At the r²SCAN on HSE06 geometries level, a nitrogen–fluorine defect pair (N_O–F_O) in ferroelectric orthorhombic HfO2 (charge +1, spin 1/2, on the O site with 3 Hf at a mean 2.10 Å and the O site with 3 Hf at a mean 2.10 Å, about C1 symmetry, nucleus: Hf with 6 O at 2.03 to 2.28 Å and 1 N at 2.20 Å, 2.2 Å from the atom with the most spin) (remark: the electron may be partly the host's own; the isotropic part lacks core polarization) shows an isotropic hyperfine coupling constant of ¹⁷⁷Hf of -22.6 MHz and an axial part (A∥ − A_iso)/2 of the ¹⁷⁷Hf hyperfine tensor of -0.47 MHz.